DFT results

Task: estimate the r2SCAN+rVV10 with HSE06 band edges result for PtSeS on PtTeSe (remark: this method failed a lab check: barrier for holes).
Answer: valence-band offset (PtTeSe minus PtSeS) 0.978 eV

Q: What does r2SCAN+rVV10 with HSE06 band edges give for a vertical BN/PtSe$_{2}$ heterostructure of monolayers (remark: this method failed a lab check: barrier for holes)?
A: The valence-band offset (PtSe$_{2}$ minus BN) is 0.884 eV.

Task: estimate the r2SCAN+rVV10 with HSE06 band edges result for a vertical GaS/MgAl$_{2}$Se$_{4}$ heterostructure of monolayers (remark: this method failed a lab check: barrier for holes).
Answer: valence-band offset (MgAl$_{2}$Se$_{4}$ minus GaS) 1.42 eV

Q: What does r2SCAN+rVV10 with HSE06 band edges give for a vertical SnS$_{2}$/PtTeS heterostructure of monolayers (remark: this method failed a lab check: barrier for holes)?
A: The valence-band offset (PtTeS minus SnS$_{2}$) is 0.923 eV.

Task: estimate the r2SCAN+rVV10 with HSE06 band edges result for Mo0.5W0.5Se2 on MoSe2 (remark: this method failed a lab check: barrier for holes).
Answer: valence-band offset (MoSe$_{2}$ minus Mo$_{0.5}$W$_{0.5}$Se$_{2}$) -0.192 eV

Task: estimate the r2SCAN+rVV10 with HSE06 band edges result for a vertical CaFI/ZrSe$_{2}$ heterostructure of monolayers (remark: this method failed a lab check: barrier for holes).
Answer: valence-band offset (ZrSe$_{2}$ minus CaFI) 1.04 eV

Task: estimate the r2SCAN+rVV10 with HSE06 band edges result for a vertical MgI$_{2}$/PtSSe heterostructure of monolayers (remark: this method failed a lab check: barrier for holes).
Answer: valence-band offset (PtSSe minus MgI$_{2}$) 0.784 eV

Task: estimate the r2SCAN+rVV10 with HSE06 band edges result for a vertical SnSe$_{2}$/WTe$_{2}$ heterostructure of monolayers (remark: unreliable, as it has next to no gap; this method failed a lab check: barrier for holes).
Answer: valence-band offset (WTe$_{2}$ minus SnSe$_{2}$) 1.46 eV

Task: estimate the r2SCAN+rVV10 with HSE06 band edges result for a vertical SnSb$_{2}$Te$_{4}$/phosphorene heterostructure of monolayers (remark: this method failed a lab check: barrier for holes).
Answer: valence-band offset (phosphorene minus SnSb$_{2}$Te$_{4}$) -0.336 eV

Q: What does r2SCAN+rVV10 with HSE06 band edges give for WTeS on SnSe (remark: this method failed a lab check: barrier for holes)?
A: The valence-band offset (SnSe minus WTeS) is 1.20 eV.

Q: What does r2SCAN+rVV10 with HSE06 band edges give for Bi2Te3 on MgAl2Se4 (remark: this method failed a lab check: barrier for holes)?
A: The valence-band offset (MgAl$_{2}$Se$_{4}$ minus Bi$_{2}$Te$_{3}$) is 0.209 eV.

Q: What does r2SCAN+rVV10 with HSE06 band edges give for a vertical ZrNI/Mo$_{0.25}$W$_{0.75}$Se$_{2}$ heterostructure of monolayers (remark: this method failed a lab check: barrier for holes)?
A: The valence-band offset (Mo$_{0.25}$W$_{0.75}$Se$_{2}$ minus ZrNI) is 0.0570 eV.

Task: estimate the r2SCAN+rVV10 with HSE06 band edges result for a vertical Mo$_{0.5}$W$_{0.5}$S$_{2}$/PtTeS heterostructure of monolayers (remark: this method failed a lab check: barrier for holes).
Answer: valence-band offset (PtTeS minus Mo$_{0.5}$W$_{0.5}$S$_{2}$) -0.373 eV

Q: What does r2SCAN+rVV10 with HSE06 band edges give for a vertical PtSSe/In2Se3-tet heterostructure of monolayers (remark: this method failed a lab check: barrier for holes)?
A: The valence-band offset (In$_{2}$Se$_{3}$-tet minus PtSSe) is 0.501 eV.

Q: What does r2SCAN+rVV10 with HSE06 band edges give for a vertical CaFI/GeH heterostructure of monolayers (remark: this method failed a lab check: barrier for holes)?
A: The valence-band offset (GeH minus CaFI) is 1.89 eV.

Task: estimate the r2SCAN+rVV10 with HSE06 band edges result for a vertical phosphorene/InSe heterostructure of monolayers (remark: this method failed a lab check: barrier for holes).
Answer: valence-band offset (InSe minus phosphorene) -1.08 eV